Calculated properties

When NbRuGe (P-6m2) is calculated with DFT (PBEsol) (remark: without LO-TO splitting), the maximum zone-center phonon frequency (no LO-TO splitting) is 274 cm-1.